When Co3OF5 (P-1) is calculated with r2SCAN+U, the magnetic moment is 0.11 Bohr magnetons per atom.

We ran r2SCAN+U on BaMnF6 (barium manganese fluoride) (R-3m) and found that its magnetic moment is 0.38 Bohr magnetons per atom.